Computed values

HfO2 on (001)-oriented Si, O atom (bonded to 2 Hf at 1.94 to 1.97 Å with an angle of 136°; 2.4 Å from the defect's centre; 7.0 Å into the amorphous HfO2 from the interface) at an O vacancy (charge 0; 5.3 Å into the amorphous HfO2 from the interface) in a stack by HSE06 hybrid DFT (remark: one small model of the interface) → ground-state intrinsic atomic orbital (IAO) charge on the oxygen atom -0.72 e
a-Al2O3-coated MoS2 monolayer, O atom (bonded to 3 Al at 1.81 to 1.92 Å; 2.6 Å from the defect's centre; 3.2 Å into the amorphous Al2O3 from the interface) at an O dangling bond (backed by two Al) with F in place of the O (charge 0; 2.0 Å into the amorphous Al2O3 from the interface) in a stack by HSE06 on HSE06+D3(BJ) geometries (remark: one small model of the interface) → ground-state intrinsic atomic orbital (IAO) charge on the oxygen atom -0.91 e
monoclinic HfO2(001) on amorphous SiO2, O atom (bonded to 1 Si at 1.58 Å and 1 Hf at 2.01 Å with an angle of 117°; 3.4 Å from the defect's centre; 0.3 Å into the amorphous SiO2 from the interface) at an O vacancy with 2 Al in place of 2 Hf beside it (charge +2; 1.2 Å into the monoclinic HfO2 from the interface) in a stack by HSE06 hybrid DFT (remark: one small model of the interface; atoms move off their sites) → ground-state intrinsic atomic orbital (IAO) charge on the oxygen atom -0.86 e
amorphous-Al2O3/β-Ga2O3(-201) stack, O atom (bonded to 3 Ga at 1.86 to 1.95 Å; 2.5 Å from the defect's centre; 6.0 Å into the β-Ga2O3 from the other interface) at an O vacancy (charge 0; 6.0 Å into the β-Ga2O3 from the interface) in a stack by HSE06 hybrid DFT (remark: one small model of the interface; the glass has partly ordered) → ground-state intrinsic atomic orbital (IAO) charge on the oxygen atom -0.76 e
SiO2/GaN(1-100) stack, O atom (bonded to 1 Si at 1.60 Å and 1 Ga at 1.84 Å with an angle of 124°; 3.5 Å from the defect's centre; 0.7 Å into the amorphous SiO2 from the interface) at an N vacancy with added 2 H (charge 0; spin moment 1 μB; 0.3 Å into the amorphous SiO2 from the interface) in a stack by HSE06 hybrid DFT (remark: one small model of the interface; atoms move off their sites; a lower structure may be missing) → ground-state intrinsic atomic orbital (IAO) charge on the oxygen atom -0.87 e
model structure 3 for the SiO2-on-Si(001) system, O atom (bonded to 2 Si at 1.64 Å with an angle of 129°; 2.5 Å from the defect's centre; 1.8 Å into the Si from the interface) at a regular Si-Si bond with added NH (charge 0; 1.2 Å into the Si from the interface) in a stack by HSE06 hybrid DFT (remark: one small model of the interface) → ground-state intrinsic atomic orbital (IAO) charge on the oxygen atom -0.92 e
a-HfO2/a-In3GaZn2O8 stack, O atom (bonded to 1 Zn at 2.01 Å and 3 In at 2.15 to 2.27 Å; 1.5 Å from the defect's centre; 3.4 Å into the amorphous In3GaZn2O8 from the interface) at an O vacancy (charge 0; 4.0 Å into the amorphous In3GaZn2O8 from the interface) in a stack by HSE06 hybrid DFT (remark: one small model of the interface; includes a wider rearrangement of the stack; atoms move off their sites; the defect has rebonded away from its first site) → ground-state intrinsic atomic orbital (IAO) charge on the oxygen atom -0.94 e
amorphous HfO2 on amorphous InGaZnO4, O atom (bonded to 1 H at 1.01 Å, 2 In at 2.13 to 2.30 Å and 1 Hf at 2.49 Å; bonded to the added H; 1.1 Å into the amorphous InGaZnO4 from the interface) at Hf on Ga's site with added H (charge +2; 2.3 Å into the amorphous InGaZnO4 from the interface) in a stack by HSE06 hybrid DFT (remark: one small model of the interface; includes a wider rearrangement of the stack) → ground-state intrinsic atomic orbital (IAO) charge on the oxygen atom -0.79 e